DFT results

Crystal; Case; Functional; Remark; Arrhenius parameter Ea for the rate constant from the adsorbed state at 400 °C [eV]; log10 of the rate constant from the adsorbed state in s⁻¹ at 400 °C; log10 of the backward rate constant (s⁻¹) at 400 °C; log10 of the reactive uptake coefficient at 400 °C
dehydrated amorphous SiO2 with 1.4 free OH groups per nm² and strained, exposed Si atoms; "reaction [C2H6N]* + MoCl5 → Cl* + [C2H6N]MoCl4 at a full inhibitor layer of (dimethylamino)trimethylsilane (bound by SiMe3(NMe2) → SiC3H9* + C2H6N*; 0.7 per nm²), surface cell area 1.45 nm², p = 10 Pa"; transition-state theory on optB88-vdW//r²SCAN+rVV10; "not checked against measurements; one patch of a glass that a learned potential made; the slab has a lower form; with estimated vibrations"; 1.69; -1.0; 2.0; -10.2